Computed values

| Compound | Case | Functional | Remark | Reaction energy ΔE referenced to the isolated molecule and the bare glass, negative if favorable [eV] |
|---|---|---|---|---|
| a-C:H network whose H atomic fraction is 36% (represented by C96H54) | reaction C=C + NH3 → C(NH2)-CH of one molecule with one C=C bond, averaged over 3 representative bonds | PBE0-D3(BJ) on r2SCAN+rVV10 geometries | the same calculation in r2SCAN+rVV10 missed its lab check on reaction energies; the glass is a bond-switching model | 1.00 |